First-principles data

| compound | space group | case | functional | remark | electron effective mass [m_0] |
|---|---|---|---|---|---|
| LiMn2N2F2 | Cm | +1% biaxial strain in the (001) plane | DFT (PBE) | not the ground state; doubtful: the gap is so narrow that the bands may be inverted | 3.35 |
| rutile GeO$_2$ | P4$_2$/mnm | biaxially strained by +1% in the (001) plane, cell otherwise fixed | DFT (PBE) | - | 0.22 |
| Al$_2$O$_3$ | R3m | +2.4% uniaxial strain parallel to [0001] | PW91 | - | 0.36 |
| LiGaS$_2$ | R3m | - | mBJ | - | 0.46 |
| Ga$_6$P$_5$As | Cm | - | DFT (PBE) | doubtful | 0.23 |
| Sc$_5$InN$_6$ | P2/m | - | DFT (PBEsol) | - | 0.25 |
| Cd$_4$HfSnO$_8$ | P2/m | - | mBJ | - | 0.32 |
| SnTi$_3$S$_8$ | P-4 | - | GFN1-xTB (tight binding) | doubtful: it relaxed to a cell whose proportions differ from the given one's by over 8% | 1.15 |
| ScIn2AlO6 | R3 | -1% uniaxial strain along [0001] | RPBE | - | 0.34 |
| Zr$_3$Si$_3$N$_8$ | P-6 | in the Ge$_3$Si$_3$N$_8$ lattice | DFT (r2SCAN) | - | 0.49 |
| CuH2N | I-4 | at 2 GPa | DFT (r2SCAN) | - | 1.49 |
| Sr$_2$HfTiO$_6$ | P4/mbm | - | DFT (PBEsol) | doubtful | 0.64 |